Within r2SCAN+rVV10, an inhibitor layer of HCOOH (bound by HCOOH → CHO2* + ½ H2) on clean Cu(111) surface (1.48 nm² cell, 0.7 molecules per nm²) is found to have a θ_vdW of 0.10, a D_max of the openings in the layer of 10.7 angstrom and a mean vertical distance from the surface to the molecules' topmost atoms of 3.7 angstrom. Within r2SCAN+rVV10, an inhibitor layer of thiophene (bound by thiophene → C4H4S*) on clean W(110) surface (1.48 nm² cell, 0.7 molecules per nm²) is found to have a θ_vdW of 0.22, a D_max of the openings in the layer of 8.6 angstrom and a mean vertical distance from the surface to the molecules' topmost atoms of 3.0 angstrom. An inhibitor layer of benzotriazole (bound by benzotriazole + OH* → C6H4N3* + H2O) on amorphous SiO2 film surface with an areal OH density of 4.1/nm² (1.45 nm² cell, 0.7 molecules per nm²) was studied in r2SCAN+rVV10 (remark: one patch of a glass that a learned potential made; the slab has a lower form), where its θ_vdW equals 0.28, its D_max of the openings in the layer equals 9.5 angstrom and its mean vertical distance from the surface to the molecules' topmost atoms equals 1.8 angstrom.